Compound  Space group  Method  Mean electron effective mass [electron masses]
SiAsN  P213  TASK  0.29